Calculated properties

Compound	System	Method	Remark	Reaction energy relative to isolated adsorbed species, without coadsorbate interactions [eV]
the reaction CH3CH2I* → CH3CHI* + H* on Rh(111) precovered with 1.9 acac per nm²	1.57 nm² cell, acac: acetylacetonate	optB88-vdW//rev-vdW-DF2	not checked against measurements	0.13